* hcp Ru(0001) roughened by 0.25 monolayer of its own atoms on random lattice sites, mean of 2 samples, 101 Å² surface cell: PBEsol + Boltzmann transport (remark: the same calculation in r2SCAN missed its lab check) diffuseness 1 - p of electron scattering (share of drift momentum lost, 0 if specular) 0.709, added resistivity times thickness per surface of a thick film 5.10 μΩ cm nm
* fcc-Rh(111) + 1 Ti adatom/cell, 100 Å² surface cell: LAK + Boltzmann transport (remark: the same calculation in r2SCAN missed its lab check) diffuseness 1 - p of electron scattering (share of drift momentum lost, 0 if specular) 0.813, added resistivity times thickness per surface of a thick film 4.21 μΩ cm nm, diffuse-scattering cross-section per defect 15.9 Å², rise in resistivity times thickness over the clean surface's, scaled to one defect per nm² 0.82 μΩ cm nm